Calculated properties

substitutional C on the Si site with added H near the SiO$_{2}$/4H-SiC{0001} interface, 1.4 Å from the SiO$_{2}$/4H-SiC(000$\bar{1}$) C-face interface (interface 2), on the 4H-SiC side by HSE06 (remark: one site in one model; shallow levels aren't counted; includes a wider rearrangement of the stack; its depth differs with its charge) => stable charge with the Fermi level at the VBM of 4H-SiC 3 e, stable charge with the Fermi level at the CBM of 4H-SiC -1 e